We ran r2SCAN on hexagonal IrMg₂Sb in P6₃/mmc, #194 and found that its mean atomic volume is 19 Å^3/atom.
When Ba3Pd4Bi2As2 in P-3m1 is calculated with r²SCAN+rVV10, the average interband ε₂ between 800 and 2500 nm is 17.